DFT results

1. Li2PdIn in F-43m: GGA-PBEsol cell volume per atom 16 Å3/atom
2. CaCr3V4O12 in P-1: PBE+U cell volume per atom 11 Å3/atom
3. Co2Pd in P-3m1, biaxially strained by +1.5% in the (0001) plane: MEAM (force field) cell volume per atom 13 Å3/atom
4. wurtzite AlP in P63mc: SevenNet-l3i5 (machine-learned potential) cell volume per atom 21 Å3/atom